Nb₂O₅ (Pbam) | PBEsol | total-energy difference E − E_I4/mmm -72.17 meV atom⁻¹